Compound & Space group & Method & Result \\
\hline
FeNiGa2 & No. 123 & DFT-r2SCAN & net spin moment 0.58 Bohr magnetons per atom \\
K2CuAuBr6 & No. 139 & r2SCAN+rVV10 & me* (∥ ab) 0.17 m_e \\